Simulation summary

Task: estimate the DD-r²SCANH result for MgF2·5H2O [C2/c, No. 15].
Answer: Eg^dir − Eg (DD-r2SCANH) 0.02 eV